rev-vdW-DF2 run on N diffusion away from the bulk at the Si-terminated ZrSi2(021) surface, axes c < a < b, the most weakly bound atom of an adsorbed layer of 4.9 N atoms/nm² (3 per cell), with the others left on the surface, from its most stable site up to 2.58 Å deep to that on the surface (remark: not checked against measurements; the highest saddle may be that of a move along the surface) finished: zero-point correction to the barrier = -0.03 eV, rate prefactor (300 °C) = 8.3e+12 s⁻¹